Task: estimate the harmonic transition-state theory on RPBE//rev-vdW-DF2 result for SiBr₂Cl* → SiBr₂* + Cl* on the Si/Ti-terminated C54-TiSi₂(131) surface (lattice parameters a < b < c) (remark: a reactant or product has no intact minimum; further bonds break past the saddle).
Answer: log10 of the forward rate constant in s⁻¹ (200 °C) 11.7, log10 of the forward rate constant in s⁻¹ (300 °C) 11.9 and log10 of the forward rate constant in s⁻¹ (400 °C) 12.0

Task: estimate the harmonic transition-state theory on rev-vdW-DF2 result for the bond scission of adsorbed CH₂CHCCH₂ that gives CH₂CHCCH* and H* on iridium (211) (remark: this method missed its lab check on barriers).
Answer: log10 of the forward rate constant in s⁻¹ (200 °C) 8.9, log10 of the forward rate constant in s⁻¹ (300 °C) 9.6, log10 of the forward rate constant in s⁻¹ (400 °C) 10.1 and log10 of the backward rate constant in s⁻¹ (300 °C, per site at unit coverages) 4.2

Q: What does harmonic transition-state theory on r2SCAN+rVV10//rev-vdW-DF2 give for the bond scission of adsorbed CH₃C(CH)O that gives CH₃C(C)O* and H* on molybdenum (321) (remark: the same calculation in rev-vdW-DF2 missed its lab check on barriers)?
A: The log10 of the forward rate constant in s⁻¹ (200 °C) is 10.9, the log10 of the forward rate constant in s⁻¹ (300 °C) is 11.3, the log10 of the forward rate constant in s⁻¹ (400 °C) is 11.5 and the log10 of the backward rate constant in s⁻¹ (300 °C, per site at unit coverages) is 3.1.

Q: What does harmonic transition-state theory on optB88-vdW//rev-vdW-DF2 give for the reaction Ru(Cp)* → Ru(cyclo[CCHCHCHCH])* + H* on Ru(10-11) (remark: the same calculation in rev-vdW-DF2 missed its lab check on barriers)?
A: The log10 of the forward rate constant in s⁻¹ (200 °C) is 3.1, the log10 of the forward rate constant in s⁻¹ (300 °C) is 4.7, the log10 of the forward rate constant in s⁻¹ (400 °C) is 5.9 and the log10 of the backward rate constant in s⁻¹ (300 °C, per site at unit coverages) is 4.4.

Task: estimate the harmonic transition-state theory on optB88-vdW//rev-vdW-DF2 result for the reaction Al(CH2CHCH2)(CH3)* → Al(CH2CHCH2)* + CH3* on Al/Co-terminated CoAl(110) (remark: the same calculation in rev-vdW-DF2 missed its lab check on barriers).
Answer: log10 of the forward rate constant in s⁻¹ (200 °C) 2.6, log10 of the forward rate constant in s⁻¹ (300 °C) 4.1, log10 of the forward rate constant in s⁻¹ (400 °C) 5.1 and log10 of the backward rate constant in s⁻¹ (300 °C, per site at unit coverages) 7.1

Task: estimate the harmonic transition-state theory on RPBE//rev-vdW-DF2 result for the reaction Al(C2H5)I2* → Al(C2H5)I* + I* on Al-terminated Al3Ti(110).
Answer: log10 of the forward rate constant in s⁻¹ (200 °C) 12.4, log10 of the forward rate constant in s⁻¹ (300 °C) 12.4, log10 of the forward rate constant in s⁻¹ (400 °C) 12.4, log10 of the backward rate constant in s⁻¹ (300 °C, per site at unit coverages) 11.0 and log10 of the reaction probability per collision from the gas (300 °C) 0.0

Task: estimate the harmonic transition-state theory on RPBE//rev-vdW-DF2 result for the elementary step NH₃* + * → NH₂* + H* on CoSi₂(111) with Si termination (remark: a stray imaginary mode, so a lower structure may lie near).
Answer: log10 of the forward rate constant in s⁻¹ (200 °C) 4.6, log10 of the forward rate constant in s⁻¹ (300 °C) 6.1, log10 of the forward rate constant in s⁻¹ (400 °C) 7.2, log10 of the backward rate constant in s⁻¹ (300 °C, per site at unit coverages) 4.3 and log10 of the reaction probability per collision from the gas (300 °C) -6.0

Task: estimate the harmonic transition-state theory on RPBE//rev-vdW-DF2 result for the reaction Ru(dmbd)* → Ru(CH3C(CH2)C(CH2)CH2)* + H* on Ru/Si-terminated CsCl-type RuSi(110) (dmbd: 2,3-dimethylbutadiene) (remark: the barrier may be too low, as DFT didn't follow the whole path).
Answer: log10 of the forward rate constant in s⁻¹ (200 °C) 2.8, log10 of the forward rate constant in s⁻¹ (300 °C) 4.5, log10 of the forward rate constant in s⁻¹ (400 °C) 5.8 and log10 of the backward rate constant in s⁻¹ (300 °C, per site at unit coverages) 11.3